Computed values

PW6B95-D3(BJ)//ωB97X-D3(BJ) gives the reactant complex of the gas-phase protolysis ZrF4 + (CH3)2NNH2 → Zr(CH3N(CH3)NH)F3 + HF (singlet) (remark: not checked against measurements) an enthalpy at 298 K relative to the separated reactants of -105.2 kJ/mol. ωB97M-V//ωB97X-D3(BJ) gives the pre-reaction complex of the gas-phase protolysis ScBr2F + HF → ScBrF2 + HBr (singlet state) (remark: not checked against measurements) an enthalpy at 298 K relative to the separated reactants of -78.2 kJ/mol. PW6B95-D3(BJ)//ωB97X-D3(BJ) gives the prereaction complex for the ligand exchange ReCl5(g) + BH3(g) → ReHCl4(g) + BH2Cl(g) (triplet spin state) (remark: not checked against measurements; strong spin-orbit coupling is left out) an enthalpy at 298 K relative to the separated reactants of -28.8 kJ/mol. ωB97M-V//ωB97X-D3(BJ) predicts that the reactant complex of the gas-phase oxidative addition Rh(C2H4)(acac) + PH3 → RhH(C2H4)(acac)(PH2) (singlet; acac: acetylacetonate) (remark: not checked against measurements) has an enthalpy at 298 K relative to the separated reactants of -165.4 kJ/mol. r2SCAN-D4//ωB97X-D3(BJ) gives the product complex of the gas-phase ligand exchange W(CH3)3F3 + Al(CH3)3 → W(CH3)4F2 + Al(CH3)2F (singlet) (remark: not checked against measurements) an enthalpy at 298 K relative to the separated reactants of -154.4 kJ/mol. PBE0-D3(BJ)//ωB97X-D3(BJ) predicts that the reactant complex of the gas-phase ligand exchange TaH3Cp2 + Al(CH3)3 → TaH2(CH3)Cp2 + AlH(CH3)2 (singlet state) (remark: not checked against measurements) has an enthalpy at 298 K relative to the separated reactants of -74.1 kJ/mol. PW6B95-D3(BJ)//ωB97X-D3(BJ) gives the reactant complex of the gas-phase abstraction ScCp2Cl + SiH3 → ScCp2 + SiH3Cl (doublet) (remark: not checked against measurements) an enthalpy at 298 K relative to the separated reactants of -50.8 kJ/mol. ωB97M-V//ωB97X-D3(BJ) predicts that the product adduct in the gas-phase ligand-exchange reaction of Al(CH3)2Cl with SnCl4 to give Al(CH3)Cl2 and Sn(CH3)Cl3 (singlet state) (remark: not checked against measurements) has an enthalpy at 298 K relative to the separated reactants of -149.9 kJ/mol.